| formula | symmetry | system | theory | result | lab value |
|---|---|---|---|---|---|
| Ag2Cu3InSn2 | Pm, No. 6 | at 1.5 GPa | DFT (r2SCAN) | a-axis length 5.333 angstrom; lattice parameter b 4.162 angstrom; unit cell dimension c 6.422 angstrom; ρ_calc 8.907 g/cm^3; average nearest-neighbour interatomic distance 2.641 angstrom; minimum first-shell coordination distance d_min of In 2.720 angstrom | - |
| TaAl | R-3m, No. 166 | - | DFT (PBE) | a-axis length 2.922 angstrom; unit cell dimension c 14.08 angstrom; ρ_calc 9.950 g/cm^3; average nearest-neighbour interatomic distance 2.890 angstrom; closest interatomic contact involving aluminum 2.890 angstrom | - |
| ordered W0.75Mo0.25C | Amm2, No. 38 | - | DFT (PBE) | a-axis length 2.922 angstrom; lattice parameter b 5.685 angstrom; unit cell dimension c 10.11 angstrom; ρ_calc 13.75 g/cm^3; average nearest-neighbour interatomic distance 2.202 angstrom; minimum first-shell coordination distance d_min of W 2.199 angstrom | - |
| BaMnSn2 | I4/mmm | - | DFT (PBEsol) | a-axis length 4.418 angstrom; unit cell dimension c 24.00 angstrom; ρ_calc 6.091 g/cm^3; average nearest-neighbour interatomic distance 2.975 angstrom | - |
| FeI2O6 | P21, No. 4 | - | PBE+U | a-axis length 5.559 angstrom; lattice parameter b 5.413 angstrom; unit cell dimension c 9.622 angstrom; conventional unit cell angle β 90.80 deg | - |
| 27R-silicon carbide | - | -1.6% [1-100] uniaxial strain | DFT (PBEsol) | a-axis length 3.046 angstrom; unit cell dimension c 68.12 angstrom; ρ_calc 3.252 g/cm^3; average nearest-neighbour interatomic distance 1.870 angstrom; minimum first-shell coordination distance d_min of Si 1.870 angstrom; maximum distance from Si to its first-shell neighbors 1.894 angstrom | unstrained SiC (27R, R3m): a = 3.073, c = 67.86 Å, density 3.21 g/cm³ |
| tetragonal La2CoO4 | I4/mmm | - | DFT (PBE) | a-axis length 3.838 angstrom; unit cell dimension c 12.82 angstrom; ρ_calc 7.044 g/cm^3; average nearest-neighbour interatomic distance 2.151 angstrom; minimum first-shell coordination distance d_min of O 1.919 angstrom; maximum distance from O to its first-shell neighbors 2.334 angstrom | - |
| TaWS2Se2 | P-6m2, No. 187 | - | PBE+D3(BJ) | a-axis length 3.283 angstrom; unit cell dimension c 12.41 angstrom; ρ_calc 8.408 g/cm^3; average nearest-neighbour interatomic distance 2.502 angstrom; minimum first-shell coordination distance d_min of S 2.436 angstrom; maximum distance from S to its first-shell neighbors 2.436 angstrom | - |